formula	space group	functional	result
TlBe2(BO3)F2	R32	r²SCAN	electrons per atom (filled shells, Tl 6s) 1.8; band centre from the valence band top (filled shells, Tl 6s) -1.63 eV; electrons per atom (filled shells, Tl 6p) 0.4; band centre from the valence band top (filled shells, Tl 6p) -2.72 eV; electrons per atom (filled shells, B 2p) 1.1; band centre from the valence band top (filled shells, B 2p) -4.65 eV
Pd6CuSb2	C2/m	r²SCAN	electrons per atom (filled shells, Sb 5p) 3.3; band centre from the Fermi level (filled shells, Sb 5p) -4.67 eV
C11H13N5O5	P1	r2SCAN+rVV10	electrons per atom (filled shells, N 2p) 3.6; band centre from the valence band top (filled shells, N 2p) -4.84 eV
BiCr2GeO8	Cmmm	r2SCAN+U	electrons per atom (filled shells, Ge 4s) 0.6; band centre from the Fermi level (filled shells, Ge 4s) -8.61 eV; electrons per atom (filled shells, Ge 4p) 0.9; band centre from the Fermi level (filled shells, Ge 4p) -5.64 eV; electrons per atom (filled shells, O 2p) 4.9; band centre from the Fermi level (filled shells, O 2p) -3.60 eV